DFT results

When the reaction SiH3(nBu) → C4H11Si* + H* (by C-H scission; SiH3(nBu) = butylsilane) on clean Ru(0001) (lateral cell area: 1.01 nm²) is calculated with RPBE//r²SCAN+rVV10 (remark: not checked against measurements; other bonds change too), the reaction energy from the separated reactants to the adsorbed products is -0.68 eV.
We ran rev-vdW-DF2 on cyclo[CCCCCH(O)CH](ads) → CCHCH(O)CCC(ads) on Mo(110) (remark: not checked against measurements) and found that its ΔE_rxn (species adsorbed separately) is -0.83 eV.
We ran rev-vdW-DF2 on AlBrCl3(ads) → AlBrCl2(ads) + Cl(ads) on Al-terminated Al3Ta(110) (remark: this method puts whole depositions too far uphill) and found that its ΔE_rxn (species adsorbed separately) is -0.18 eV.
When the reaction Ta(N(CH3)2)(NH)* → Ta(N(CH3)2)N* + H* on N-terminated ε-TaN(10-11) is calculated with rev-vdW-DF2 (remark: this method puts whole depositions too far uphill), the ΔE_rxn (species adsorbed separately) is -0.80 eV.
When the reaction Al(Me-amd)* → Al* + Me-amd* on Al/Co-terminated CoAl(110) (Me-amd: N,N'-dimethylacetamidinate) is calculated with RPBE//rev-vdW-DF2 (remark: this method puts whole depositions too far uphill), the ΔE_rxn (species adsorbed separately) is 1.37 eV.
When the reaction MoCl5 → MoCl4* + Cl* at a full inhibitor layer of pyridine (bound by pyridine → C5H4N* + ½ H2; 4.7 per nm²) on clean Cu(111) (lateral cell area: 1.48 nm²) is calculated with rev-vdW-DF2//r²SCAN+rVV10 (remark: not checked against measurements; a product has no bond to the surface, and might desorb; the inhibitors move aside, over an unknown barrier), the reaction energy from the separated reactants to the adsorbed products is -1.19 eV.
We ran r²SCAN+rVV10//rev-vdW-DF2 on the surface reaction Si3H8_ads → SiH3SiH2_ads + SiH3_ads on C54 TiSi2(111), Si termination (remark: not checked against measurements) and found that its ΔE_rxn (species adsorbed separately) is -0.32 eV.
When CH3C(CH2)NH2(ads) → CH3C(CH)NH2(ads) + H(ads) on Si-terminated CoSi2(111) is calculated with r²SCAN+rVV10//rev-vdW-DF2 (remark: not checked against measurements), the ΔE_rxn (species adsorbed separately) is -0.23 eV.
We ran rev-vdW-DF2//r²SCAN+rVV10 on the reaction O-H* + Ru(cymene)(chd) → O-Ru(chd)(cymene·H)* (Ru(cymene)(chd) = (1,3-cyclohexadiene)(p-cymene)ruthenium) at a full inhibitor layer of (dimethylamino)trimethylsilane (bound by SiMe3(NMe2) + H* → SiC3H9* + C2H7N; 0.7 per nm²) on methylated a-SiO2 slab modeling SiOCH, bearing 2.8 Si-CH3 groups and 1.4 OH groups per nm² (lateral cell area: 1.45 nm²) (remark: not checked against measurements; one patch of a glass that a learned potential made; the slab may have a lower form) and found that its reaction energy from the separated reactants to the adsorbed products is 0.60 eV.
When the reaction CCHCHCCHCO* → CHCCHCHC* + CO* on Rh(211) is calculated with rev-vdW-DF2 (remark: not checked against measurements), the ΔE_rxn (species adsorbed separately) is -0.82 eV.
When the reaction O-H* + MoOCl4 → O-MoOCl3* + HCl at a full inhibitor layer of ethanol (bound by EtOH + OH* → C2H5O* + H2O; 5.4 per nm²) on a-Al2O3 (7.2 OH/nm²) (lateral cell area: 1.11 nm²) is calculated with r²SCAN+rVV10 (remark: not checked against measurements; one patch of a glass that a learned potential made; the slab has a lower form), the reaction energy from the separated reactants to the adsorbed products is -0.69 eV.
When the etch step (*Ge)SiCl3 + Cl2(g) → *GeCl + SiCl4(g) (Cl2 breaking the last Si-Ge back bond; once the site has reacted with 2 Cl2; Ge in place of two of the site's Si neighbours) on Si(100)-(2×1), with one Cl on each dimer atom (1.18 nm² cell) is calculated with RPBE//r²SCAN+rVV10 (remark: not checked against measurements; includes the strain of a crowded layer), the overall reaction energy, separated reactants to separated products is -4.79 eV.
When the reaction Ru(tmm)(CO)3 → Ru(tmm)(CO)2* + CO (Ru(tmm)(CO)3 = tricarbonyl(trimethylenemethane)ruthenium) at a full inhibitor layer of acetic acid (bound by AcOH + OH* → C2H3O2* + H2O; 4.1 per nm²), less one molecule per cell, on a-TiO2 (4.1 OH/nm²) (lateral cell area: 1.46 nm²) is calculated with rev-vdW-DF2//r²SCAN+rVV10 (remark: not checked against measurements; one patch of a glass that a learned potential made), the reaction energy from the separated reactants to the adsorbed products is 0.67 eV and the overall reaction energy, separated reactants to separated products is 0.92 eV.
When the reaction Ti(N(CH3)2)N* → TiN* + N(CH3)2* on N/Ti-terminated TiN(100) is calculated with rev-vdW-DF2 (remark: this method puts whole depositions too far uphill), the ΔE_rxn (species adsorbed separately) is 1.31 eV.
We ran optB88-vdW//r²SCAN+rVV10 on the reaction [C6H6N]* + MoCl5 → Cl* + [C6H6N]MoCl4 at a full inhibitor layer of aniline (bound by aniline + OH* → C6H6N* + H2O; 2.7 per nm²) on amorphous MoO3 with 4.1 × 10¹⁴ OH/cm² (model of Mo native oxide) (lateral cell area: 1.46 nm²) (remark: not checked against measurements; one patch of a glass that a learned potential made) and found that its reaction energy from the separated reactants to the adsorbed products is -0.15 eV.
When BH2Br* dissociation to BH2* + Br* at the (110) surface of tungsten is calculated with rev-vdW-DF2 (remark: not checked against measurements), the ΔE_rxn (species adsorbed separately) is -0.94 eV.
We ran r²SCAN+rVV10//rev-vdW-DF2 on the elementary step *SiCl2I2 → *SiCl2I + *I on tetragonal-phase MoSi2(110) with mixed Mo/Si termination (remark: not checked against measurements) and found that its ΔE_rxn (species adsorbed separately) is -0.62 eV.
When the reaction AlCl2I* → AlCl2* + I* on Al-terminated Al3Ti(110) is calculated with r²SCAN+rVV10//rev-vdW-DF2 (remark: this method puts whole depositions too far uphill), the ΔE_rxn (species adsorbed separately) is 0.06 eV.
When the elementary step SiFI* → SiI* + F* on the Si-terminated (011) surface of PtSi (axes b < a < c) is calculated with RPBE//rev-vdW-DF2 (remark: not checked against measurements), the ΔE_rxn (species adsorbed separately) is -0.52 eV.
When CH2NH(ads) → CHNH(ads) + H(ads) on Si-terminated NbSi2(10-12) is calculated with r²SCAN+rVV10//rev-vdW-DF2 (remark: not checked against measurements), the ΔE_rxn (species adsorbed separately) is -0.05 eV.